| compound | symmetry | case | functional | calculated electronic band gap [eV] |
|---|---|---|---|---|
| SnPbSi2O8 | Imm2 | on the lattice of SnGeSi2O8 | HSE06@PBE | 4.5 |